Simulation summary

shorted SrRuO3(001)/BaTiO3(001)/SrRuO3(001) MFM stack (tetragonal P4mm ferroelectric, SrO electrode termination), 17 cation planes thick, ending in TiO2, cubic perovskite SrRuO3 strained to fit the film, abrupt single-domain model, with Zr in place of all the outermost cations at its top interface / TASK on r2SCAN+rVV10 geometries (remark: not checked against measurements; a band edge is near the Fermi level in r2SCAN+rVV10, so carriers may spill into the film) / Φ_Bn(P↑) − Φ_Bn(P↓), averaged over both interfaces: 0.39 eV